Calculated properties

Within DFT (PBEsol), an α-In2Se3-type monolayer of AlInSSe2 with Se-Al-S-In-Se stacking from the bottom (the polar form is the one with its fourfold metal below, uniform polarization reversal at fixed lattice) (remark: not checked against measurements) is found to have an Eb (polar → reversed) of 247.23 meV per 5-atom cell and a reverse switching barrier (reversed → polar) of 78.67 meV per 5-atom cell.